DFT results

| compound | symmetry | theory | heat of formation [eV atom⁻¹] | experimental value |
|---|---|---|---|---|
| PdTl12Y4 | Im-3m | r²SCAN | -0.25 | - |
| O3TeZn | P21/c | r²SCAN | -1.32 | O3TeZn (amorphous): formation enthalpy = -689.6 kJ/mol |
| I2Pt | Pnma | r2SCAN+rVV10 | -0.11 | I2Pt (phase not stated): formation enthalpy = -17 kJ/mol, or -0.0587 eV/atom (298.15 K) |
| YMoB2 | Pnma | r²SCAN | -0.47 | - |
| Nb4RuSb4 | I4/m | GGA-PBEsol | -0.25 | - |
| As2CaMn2 | I4/mmm | r²SCAN | -0.83 | - |
| ILa2Ni2 | P63/mmc | GGA-PBEsol | -0.72 | - |
| BiLaPo | P4/nmm | r2SCAN+rVV10 | -1.25 | - |